Simulation summary

AcCuOTe in P4/nmm, tetragonal by HSE06 => formation energy from the elements -2.07 eV/atom
TiCoRuCu in F-43m by r2SCAN => formation energy from the elements -0.09 eV/atom
CuIn4AlTe8 in P-42m, tetragonal by PBEsol+D3(BJ) (remark: doubtful: it includes the strain energy of another functional's geometry) => formation energy from the elements -0.16 eV/atom
Cs2NaAlBr6 in Fm-3m, cubic by TM => formation energy from the elements -1.73 eV/atom
K2ZnCl4 in I4/mmm by r2SCAN => formation energy from the elements -1.86 eV/atom
MgPbZnSe3 in P3m1, trigonal by MACE-MPA-0 (machine-learned potential) => formation energy from the elements -0.76 eV/atom
BaPt3Cu2 in P6/mmm by OFR2 => formation energy from the elements -0.53 eV/atom
MoRh in P4/mmm, tetragonal by r²SCAN+rVV10 => formation energy from the elements -0.18 eV/atom
NaAg4Cl5 in I4/mmm, tetragonal by r²SCAN+D3(BJ)-ATM (remark: doubtful: it includes the strain energy of another functional's geometry) => formation energy from the elements -0.96 eV/atom
Ba3CaSi8 in R32 by LDA (remark: doubtful: it includes the strain energy of another functional's geometry) => formation energy from the elements -0.40 eV/atom
Cu2GeSTe2 in Imm2, orthorhombic by r2SCAN => formation energy from the elements -0.18 eV/atom
In2Ga2TeSe5 in Cm, monoclinic by PBEsol+D3 (remark: doubtful: it includes the strain energy of another functional's geometry) => formation energy from the elements -0.49 eV/atom
AgCuPS4 in I-4 by r2SCAN => formation energy from the elements -0.28 eV/atom
MgAg2SiSe2S2 in Pc, monoclinic by PET-OMAD-S (machine-learned potential) => formation energy from the elements -0.57 eV/atom
MgIr2ZnGa2 in P-3m1, trigonal by r²SCAN+SOC => formation energy from the elements -0.36 eV/atom
Sc3InYN5 in Imm2, orthorhombic by LDA (remark: doubtful: it includes the strain energy of another functional's geometry) => formation energy from the elements -1.76 eV/atom
Li3YAs2 in P-3m1 by PBEsol => formation energy from the elements -1.02 eV/atom
Sc2Zn3Ge in R-3m, rhombohedral by HSE06 => formation energy from the elements -0.42 eV/atom
Ag4Zn2Ge in Cmmm, orthorhombic by r²SCAN+SOC (remark: doubtful: it includes the strain energy of another functional's geometry) => formation energy from the elements 0.09 eV/atom
RbBrF2 in P6_3/mmc, hexagonal by LDA => formation energy from the elements -2.00 eV/atom
magnesium selenate (MgSeO4) in I-4, tetragonal by rev-vdW-DF2 (remark: doubtful: it includes the strain energy of another functional's geometry) => formation energy from the elements -1.46 eV/atom [experiment: MgSeO4 (phase not stated): formation enthalpy -968.51 kJ/mol (298 K)]
K2LiP in R3m, rhombohedral by WC => formation energy from the elements -0.34 eV/atom
CsRb2InCl6 in R3 by r2SCAN => formation energy from the elements -1.94 eV/atom
Mo4AlPt3 in Amm2, orthorhombic by vdW-DF-cx (remark: doubtful: it includes the strain energy of another functional's geometry) => formation energy from the elements -0.30 eV/atom